First-principles data

According to r2SCAN+rVV10, the copper cadmium tin sulfide Cu2CdSn3S8 (space group P4_332) (spin polarization neglected) has a formation energy from the elements of -0.54 eV atom⁻¹.
According to DFT (r2SCAN), the potassium tungsten nitride KW2N3 (space group P-6m2) has a formation energy from the elements of -0.55 eV atom⁻¹.